Computed values

GeSbTe3 in P2_1/m, No. 11, atomically thin sheet, thickness 1 layer
functional: HSE06 hybrid DFT
work function: 5.00 eV

Al3Sc2Ge2, film, in (100) orientation,, thickness: approx. 10 Å, indexing: ordered cell, substitution: In for outermost Al
functional: WC
work function: 4.08 eV

Ag4HfMg5 (110) in P4/mmm, No. 123, 6.7-Å-thick slab
functional: HSE06 hybrid DFT
work function: 3.80 eV

Ti2MoAl, (110) film, about 14 Å thick, with Nb for the outermost Ti
functional: DFT (PBEsol)
work function: 4.89 eV